Computed values

At the r2SCAN with HSE06 band edges level, Sn on In's site in Ag2InBS4 (space group I-4) (in the growth that favours it most) (remark: further charges may be stable) shows an E_form (EF at midgap) of 0.55 eV.
According to r2SCAN with HSE06 band edges, antisite nitrogen on the aluminum sublattice (N_Al) in YAl3N4 (space group Cm) (site 2a at 0.75 0 0.41, in the growth that favours it most) (remark: further charges may be stable) has an E_form (EF at midgap) of 5.55 eV.
At the r2SCAN with HSE06 band edges level, selenium substituting for sulfur (Se_S) in indium monosulfide (InS) (space group Pnnm) (in the growth that favours it most) shows an E_form (EF at midgap) of 0.15 eV.
According to r2SCAN+rVV10 with HSE06 band edges, lithium substituting for cadmium (Li_Cd) in MgCd3S4 (space group P-43m) (in the growth that favours it most) has an E_form (EF at midgap) of 0.44 eV.
According to r2SCAN+rVV10 with HSE06 band edges, vanadium substituting for cadmium in HgCdTeSe (space group R3m) (in the growth that favours it most) (remark: further charges may be stable) has an E_form (EF at midgap) of 1.11 eV.
According to r2SCAN with HSE06 band edges, antisite phosphorus on the fluorine sublattice (P_F) in BaZnPF (space group P4/nmm) (in the growth that favours it most) (remark: further charges may be stable) has an E_form (EF at midgap) of 4.50 eV.
At the r2SCAN with HSE06 band edges level, barium substituting for potassium (Ba_K) in KBi2CuS4 (space group Cmc21) (in the growth that favours it most) shows an E_form (EF at midgap) of -0.06 eV.
At the r2SCAN with HSE06 band edges level, zirconium substituting for lanthanum (Zr_La) in La2Ag2O2TeSe (space group P4mm) (site 1b at 0.5 0.5 0.6, in the growth that favours it most) shows an E_form (EF at midgap) of 1.32 eV.
According to r2SCAN with HSE06 band edges, Zn vacancy in Zn3TeS2 (space group Cc) (site 4a at 0.04 0.24 0.5, in the growth that favours it most) has an E_form (EF at midgap) of 1.07 eV.
At the r2SCAN+rVV10 with HSE06 band edges level, a vacant zinc site (Va_Zn) in Mg3ZnSe4 (space group P-43m) (in the growth that favours it most) shows an E_form (EF at midgap) of 1.72 eV.
At the r2SCAN+rVV10 with HSE06 band edges level, fluorine substituting for selenium (F_Se) in 3R-molybdenum diselenide (space group R3m) (site 3a at 0 0 0.25, in the growth that favours it most) shows an E_form (EF at midgap) of 1.47 eV.
According to r2SCAN with HSE06 band edges, dysprosium substituting for zinc (Dy_Zn) in cubic Zn2Ti3O8 (in the growth that favours it most) (remark: further charges may be stable) has an E_form (EF at midgap) of -0.03 eV.